formula	space group	case	functional	ρλ along the c-axis [10⁻¹⁶ Ω m²]
SrGaSn3	I4mm	-	r2SCAN meta-GGA	91.58
Hf3CO2	I4/mmm	on the lattice of Hf3CN2	r2SCAN meta-GGA	18.23
CdPtMg2Sr	I4mm	-	r2SCAN meta-GGA	14.88
Cu5Ir	R32	-	r2SCAN meta-GGA	15.24